Simulation summary

cubic In2O3, silver-for-indium substitution, In site with O coordination number 6 and average bond distance 2.19 Å, supercell moment 1 μB for charge +1, 0 μB for charge 0, metastable atomic arrangement for charge +1
functional: HSE06
remark: the host also self-traps holes; such barriers missed their lab check, and real ones can be far lower
Marcus-theory energy barrier to hole capture, initial charge 0: 0.00 eV

monoclinic ZrO2, technetium-for-zirconium substitution, spin-polarized, total moment 2 μB at charge state -3 and 1 μB at charge state -4, not the lowest-energy structure but a metastable one at charge state -3
functional: HSE06
remark: one charge is never the lowest (negative U); the carrier changes its orbital on the way; one vibration describes it poorly; such barriers missed their lab check, and real ones can be far lower
Marcus barrier for electron capture in charge state -3: 0.11 eV

wurtzite BeO [P6_3mc], lithium-for-beryllium substitution, total magnetic moment 2 μB for q = +1 and 1 μB for q = 0
functional: HISS
remark: from an extrapolated curve; such barriers missed their lab check, and real ones can be far lower
Marcus-theory energy barrier to hole capture, initial charge 0: 0.13 eV

baddeleyite-type HfO2, defect pair of a calcium-for-hafnium substitution and an interstitial fluorine atom, total magnetic moment 0 μB for q = -1 and 1 μB for q = -2
functional: DD-r²SCAN
remark: the same atoms are lower as another defect; a lower electronic state was found; it has rearranged away from the named sites; one charge is never the lowest (negative U); the host also self-traps holes; from an extrapolated curve; such barriers missed their lab check, and real ones can be far lower
Marcus-theory energy barrier to hole capture, initial charge -2: 0.03 eV

rutile (TiO2), technetium-for-titanium substitution, total magnetic moment 3 μB for q = -2 and 4 μB for q = -3
functional: DD-r²SCAN
remark: depends on the cell's size; from an extrapolated curve; such barriers missed their lab check, and real ones can be far lower
Marcus barrier for electron capture in charge state -2: 0.01 eV

monoclinic Ga2O3, defect pair of a magnesium-for-gallium substitution and a vacant gallium site, on a 4-coordinated Ga (⟨Ga–O⟩ = 1.84 Å) and a 6-coordinated Ga (⟨Ga–O⟩ = 2.00 Å), M = 1 μB (q = +1) and 2 μB (q = 0), metastable structure at q = +1, 0
functional: HISS
remark: the same atoms are lower as another defect; may be a broken-symmetry spin state; one charge is never the lowest (negative U); the pair isn't bound at some charges; the carrier's state changes on the way, so the curve is extrapolated; such barriers missed their lab check, and real ones can be far lower
Marcus barrier for electron capture in charge state +1: 0.93 eV

AlN, defect pair of a boron-for-aluminum substitution and an interstitial hydrogen atom, spin-polarized, total moment 1 μB at charge state 0 and 0 μB at charge state -1, not the lowest-energy structure but a metastable one at charge state 0
functional: DD-r²SCAN
remark: one charge is never the lowest (negative U); such barriers missed their lab check, and real ones can be far lower
Marcus-theory energy barrier to hole capture, initial charge -1: 0.70 eV

GaAs, defect pair of a nitrogen-for-arsenic substitution and an interstitial hydrogen atom, total magnetic moment 0 μB for q = +1 and 1 μB for q = 0
functional: DD-r²SCAN
remark: such barriers missed their lab check, and real ones can be far lower
Marcus barrier for electron capture in charge state +1: 0.00 eV
Marcus-theory energy barrier to hole capture, initial charge 0: 0.17 eV

tetragonal GeO2, aluminum-for-germanium substitution, total magnetic moment 1 μB for q = 0 and 0 μB for q = -1
functional: HSE06
remark: from an extrapolated curve; such barriers missed their lab check, and real ones can be far lower
Marcus barrier for electron capture in charge state 0: 1.41 eV
classical h⁺ capture barrier (CCD curve crossing, q_initial = -1): 0.12 eV
Marcus-theory energy barrier to hole capture, initial charge -1: 0.16 eV

A-type La2O3, germanium-for-lanthanum substitution, total magnetic moment 0 μB for q = -1 and 1 μB for q = -2
functional: HSE06
remark: one charge is never the lowest (negative U); one vibration describes it poorly; the host also self-traps holes; from an extrapolated curve; such barriers missed their lab check, and real ones can be far lower
Marcus-theory energy barrier to hole capture, initial charge -2: 0.97 eV

α-quartz SiO2, defect pair of a carbon-for-silicon substitution and an interstitial fluorine atom, total magnetic moment 1 μB for q = -2 and 0 μB for q = -3
functional: HISS
remark: it has rearranged away from the named sites; a lower electronic state was found; the pair isn't bound at some charges; an unsure charge correction; the carrier changes its orbital on the way; one vibration describes it poorly; such barriers missed their lab check, and real ones can be far lower
Marcus barrier for electron capture in charge state -2: 0.54 eV
Marcus-theory energy barrier to hole capture, initial charge -3: 1.34 eV

4H-SiC [P6_3mc], defect pair of a scandium-for-silicon substitution and an interstitial hydrogen atom, Si site with quasi-cubic stacking, spin magnetic moments of 1 μB in the -1 charge state and 0 μB in the -2 charge state, with the -1 state in a metastable atomic configuration
functional: DD-r²SCAN
remark: one charge is never the lowest (negative U); other motions may carry the capture; the carrier moves to other atoms on the way, and a lower barrier may exist; such barriers missed their lab check, and real ones can be far lower
Marcus-theory energy barrier to hole capture, initial charge -2: 0.32 eV

GaN, defect pair of an iron-for-gallium substitution and a vacant nitrogen site, total magnetic moment 5 μB for q = +1 and 4 μB for q = 0
functional: HISS
remark: such barriers missed their lab check, and real ones can be far lower
Marcus barrier for electron capture in charge state +1: 1.54 eV
classical h⁺ capture barrier (CCD curve crossing, q_initial = 0): 0.55 eV
Marcus-theory energy barrier to hole capture, initial charge 0: 0.52 eV

Si, defect pair of a substitutional arsenic atom and a silicon self-interstitial, total magnetic moment 0 μB for q = +1 and 1 μB for q = 0
functional: HISS
remark: it has rearranged away from the named sites; the carrier moves to other atoms on the way, and a lower barrier may exist; one vibration describes it poorly; such barriers missed their lab check, and real ones can be far lower
Marcus barrier for electron capture in charge state +1: 0.23 eV

α-Al2O3 [R-3c], Ni on Al's site, net spin 1 μB at charge 0 and 2 μB at charge -1
functional: HSE06
remark: the carrier changes its orbital on the way; such barriers missed their lab check, and real ones can be far lower
Marcus-theory energy barrier to hole capture, initial charge -1: 0.15 eV

HfZrO4 [Pc], Mg on Hf's site next to interstitial H, net spin 1 μB at charge +2 and 0 μB at charge +1, in a metastable form at charge +1
functional: HSE06
remark: the host also self-traps holes; from an extrapolated curve; such barriers missed their lab check, and real ones can be far lower
Marcus-theory energy barrier to hole capture, initial charge +1: 0.10 eV

InGaZnO4 [P2/m], Sn on Ga's site next to a vacancy of In, with its cations ordered, on the In site with 6 O neighbours at a mean 2.19 Å, net spin 2 μB at charge 0 and 1 μB at charge -1
functional: HISS
remark: one charge is never the lowest (negative U); the same atoms are lower as another defect; such barriers missed their lab check, and real ones can be far lower
Marcus barrier for electron capture in charge state 0: 0.23 eV
Marcus-theory energy barrier to hole capture, initial charge -1: 0.02 eV

h-BN [P6_3/mmc], silicon-for-boron substitution, total magnetic moment 0 μB for q = +1 and 1 μB for q = 0
functional: HSE06
remark: other motions may carry the capture; one vibration describes it poorly; from an extrapolated curve; such barriers missed their lab check, and real ones can be far lower
Marcus-theory energy barrier to hole capture, initial charge 0: 0.25 eV

tetragonal SrTiO3 [I4/mcm], copper-for-titanium substitution, total magnetic moment 2 μB for q = -1 and 1 μB for q = -2
functional: HSE06
remark: depends on the cell's size; may include a distortion of the host itself; such barriers missed their lab check, and real ones can be far lower
Marcus barrier for electron capture in charge state -1: 0.32 eV
classical h⁺ capture barrier (CCD curve crossing, q_initial = -2): 0.02 eV
Marcus-theory energy barrier to hole capture, initial charge -2: 0.02 eV

zinc-blende Si0.5Ge0.5 [F-43m], iridium-for-silicon substitution, ordered alloy, total magnetic moment 0 μB for q = +1 and 1 μB for q = 0
functional: HSE06
remark: such barriers missed their lab check, and real ones can be far lower
Marcus barrier for electron capture in charge state +1: 0.39 eV
classical h⁺ capture barrier (CCD curve crossing, q_initial = 0): 0.46 eV
Marcus-theory energy barrier to hole capture, initial charge 0: 0.31 eV

cubic Y2O3 [Ia-3], antimony-for-yttrium substitution, Y site with O coordination number 6 and average bond distance 2.28 Å, supercell moment 0 μB for charge 0, 1 μB for charge -1, metastable atomic arrangement for charge -1
functional: HISS
remark: one charge is never the lowest (negative U); the carrier changes its orbital on the way; the host also self-traps holes; from an extrapolated curve; such barriers missed their lab check, and real ones can be far lower
Marcus-theory energy barrier to hole capture, initial charge -1: 1.45 eV

beta-Si3N4 [P63/m], B on Si's site next to Si on N's site, on the N site with 3 Si neighbours at a mean 1.73 Å, net spin 0 μB at charge +2 and 1 μB at charge +1
functional: r2SCAN
remark: such barriers missed their lab check, and real ones can be far lower
Marcus barrier for electron capture in charge state +2: 1.53 eV
classical h⁺ capture barrier (CCD curve crossing, q_initial = +1): 0.02 eV
Marcus-theory energy barrier to hole capture, initial charge +1: 0.04 eV

rutile SnO2, sulfur-for-oxygen substitution, spin-polarized, total moment 0 μB at charge state +6 and 1 μB at charge state +5, not the lowest-energy structure but a metastable one at charge state +5
functional: DD-r²SCAN
remark: it has rearranged away from the named sites; one charge is never the lowest (negative U); the same atoms are lower as another defect; an unsure charge correction; one vibration describes it poorly; from an extrapolated curve; such barriers missed their lab check, and real ones can be far lower
Marcus barrier for electron capture in charge state +6: 0.12 eV
Marcus-theory energy barrier to hole capture, initial charge +5: 0.03 eV

Ge, defect pair of a substitutional arsenic atom and a substitutional bismuth atom, total magnetic moment 0 μB for q = +2 and 1 μB for q = +1
functional: HSE06
remark: one charge is never the lowest (negative U); the pair isn't bound at some charges; from an extrapolated curve; such barriers missed their lab check, and real ones can be far lower
Marcus barrier for electron capture in charge state +2: 0.16 eV
Marcus-theory energy barrier to hole capture, initial charge +1: 0.24 eV

rhombohedral perovskite LaAlO3, cobalt-for-aluminum substitution, spin-polarized, total moment 0 μB at charge state 0 and 1 μB at charge state -1, not the lowest-energy structure but a metastable one at charge state -1
functional: HSE06
remark: a lower electronic state was found; such barriers missed their lab check, and real ones can be far lower
Marcus barrier for electron capture in charge state 0: 0.18 eV
classical h⁺ capture barrier (CCD curve crossing, q_initial = -1): 0.78 eV
Marcus-theory energy barrier to hole capture, initial charge -1: 0.65 eV

2H-MoS2 [P6_3/mmc], carbon-for-sulfur substitution, total magnetic moment 0 μB for q = 0 and 1 μB for q = -1
functional: r2SCAN
remark: such barriers missed their lab check, and real ones can be far lower
Marcus barrier for electron capture in charge state 0: 0.78 eV
classical h⁺ capture barrier (CCD curve crossing, q_initial = -1): 0.64 eV
Marcus-theory energy barrier to hole capture, initial charge -1: 0.25 eV

sinoite (Si2N2O), phosphorus-for-silicon substitution, total magnetic moment 0 μB for q = -1 and 1 μB for q = -2
functional: DD-r²SCAN
remark: it has rearranged away from the named sites; one charge is never the lowest (negative U); other motions may carry the capture; one vibration describes it poorly; from an extrapolated curve; such barriers missed their lab check, and real ones can be far lower
Marcus-theory energy barrier to hole capture, initial charge -2: 2.22 eV